Computed values

r²SCAN+rVV10 predicts that the reaction AlMe3 → AlMe2* + Me* (AlMe3 = trimethylaluminium) at a full inhibitor layer of aniline (bound by aniline → C6H6N* + ½ H2; 1.9 per nm²), less one molecule per cell, on clean (0001) surface of ruthenium (surface cell area 1.57 nm²) (remark: other bonds change too) has a Bader charge of the reacting Ru atom at the transition state of 0.06 e, a Bader charge of the reacting Al atom at the transition state of 1.94 e and a Bader charge of the reacting C atom at the transition state of -0.31 e.